First-principles data

Compound; System; Method; Result
wurtzite Zn0.67Mg0.33O with Ga on 8.33% of the cation sites and compensating vacancies on 4.17% of the cation sites; stress-free, one quasi-random Zn26Mg16Ga4O48 cell; r2SCAN+rVV10; "average QTAIM atomic charge of Zn 1.28 e; average QTAIM atomic charge of Mg 1.74 e; average QTAIM atomic charge of Ga 1.92 e; average QTAIM atomic charge of O -1.43 e"
wurtzite ZnO with Na on 25% of the cation sites and Al on 25% of the cation sites; stress-free, one quasi-random Zn24Na12Al12O48 cell; r2SCAN+rVV10; "average QTAIM atomic charge of Zn 1.28 e; average QTAIM atomic charge of Na 0.86 e; average QTAIM atomic charge of Al 2.56 e; average QTAIM atomic charge of O -1.49 e"
manganese-doped ZnO, rocksalt phase, doping level 16.7% of cation sites; zero stress, one Zn40Mn8O48 special quasirandom structure (SQS); r2SCAN+rVV10; "average QTAIM atomic charge of Zn 1.33 e; average QTAIM atomic charge of Mn 1.49 e; average QTAIM atomic charge of O -1.35 e"
Ca-substituted ZnO in the zinc blende structure, with a Ca cation site fraction of 16.7%; zero stress, one Zn40Ca8O48 special quasirandom structure (SQS); r2SCAN+rVV10; "average QTAIM atomic charge of Zn 1.27 e; average QTAIM atomic charge of Ca 1.53 e; average QTAIM atomic charge of O -1.31 e"